Simulation summary

MEAM (force field) predicts that Pd$_{4}$Ni [I4/mmm, #139] (uniaxial strain ∥ [110]: -2%) (remark: without LO-TO splitting) has a maximum zone-center phonon frequency (no LO-TO splitting) of 227 cm-1.
DFT (PBEsol) gives Au$_{2}$AgNiIn$_{2}$ [P$\bar{4}$m2, #115] (remark: without LO-TO splitting) a maximum zone-center phonon frequency (no LO-TO splitting) of 177 cm-1.
rVV10 predicts that Ge$_{3}$S$_{5}$Se [Cm, #8] ((001) in-plane biaxial strain of +1%) (remark: without LO-TO splitting) has a maximum zone-center phonon frequency (no LO-TO splitting) of 349 cm-1.
PET-OMat-S (machine-learned potential) predicts that lithium hydrogen selenide (LiHSe) [Cc, #9] (uniaxially strained by +1.6% along [001], zero transverse strain) (remark: doubtful: a control may not isolate what it is meant to, or may not be quite as described; without LO-TO splitting) has a maximum zone-center phonon frequency (no LO-TO splitting) of 2302 cm-1.